Simulation summary

| crystal | space group | case | functional | result |
|---|---|---|---|---|
| UCu2As2 | P-3m1 | - | PBEsol | length of lattice vector a 4.001 angstrom; unit-cell edge length c 6.471 angstrom |
| InSbO₃ | - | mercury-on-indium substitution in a sheet, 1 in every 6 substituted | PBEsol | length of lattice vector a 5.428 angstrom; vertical height h between the lowest and highest atoms 4.176 angstrom; average of the 6 shortest interatomic distances from the doping site 2.305 angstrom; change in the in-plane area per atom 1.110 % |
| MgSnZn₂O₄ | Cm | - | r²SCAN | length of lattice vector a 12.21 angstrom; cell parameter along the b axis 3.341 angstrom; unit-cell edge length c 5.583 angstrom |
| SrPtCuGa₂ | P4/nmm | - | r²SCAN | length of lattice vector a 4.414 angstrom; unit-cell edge length c 9.929 angstrom |
| BaAg10Zn2 | P-1 | - | r²SCAN | length of lattice vector a 5.401 angstrom; cell parameter along the b axis 7.062 angstrom; unit-cell edge length c 7.532 angstrom |
| Fe3Pd13 | Amm2 | Pt substituting for Pd (site 3 of 7), 1 in 26 | r²SCAN | length of lattice vector a 7.696 angstrom; cell parameter along the b axis 7.668 angstrom; unit-cell edge length c 7.902 angstrom; average of the 12 shortest interatomic distances from the doping site 2.758 angstrom; relative change in mean atomic volume 0.077 % |
| ZrSi₂O₆ | C2/c | arsenic-on-oxygen substitution (site 3 of 3), 1 in every 24 substituted | HSE06 | length of lattice vector a 10.07 angstrom; cell parameter along the b axis 9.124 angstrom; unit-cell edge length c 5.522 angstrom; average of the 2 shortest interatomic distances from the doping site 2.277 angstrom; relative change in mean atomic volume 3.161 % |
| TaCo₂ | Fd3̄m | lithium-on-tantalum substitution, 1 in every 8 substituted | PBEsol | length of lattice vector a 6.617 angstrom; average of the 16 shortest interatomic distances from the doping site 2.755 angstrom; relative change in mean atomic volume -1.209 % |
| B2 PdCu | - | silver-on-palladium substitution, 1 in every 16 substituted | r²SCAN | length of lattice vector a 2.984 angstrom; average of the 8 shortest interatomic distances from the doping site 2.611 angstrom; relative change in mean atomic volume 0.432 % |
| ZrGeO4 | P21/c | - | r²SCAN | length of lattice vector a 5.520 angstrom; cell parameter along the b axis 4.664 angstrom; unit-cell edge length c 5.499 angstrom; mass density 5.725 g/cc; average nearest-neighbour interatomic distance 1.921 angstrom; angle β between the conventional lattice vectors a and c 111.0 deg |
| TaMoN | P4/nmm | nickel-on-molybdenum substitution, 1 in every 8 substituted | r²SCAN | length of lattice vector a 3.056 angstrom; unit-cell edge length c 7.831 angstrom; relative change in mean atomic volume -1.155 % |
| Pt₅Ni₇ | C2/m | - | PBEsol | length of lattice vector a 7.371 angstrom; cell parameter along the b axis 7.468 angstrom; unit-cell edge length c 5.772 angstrom |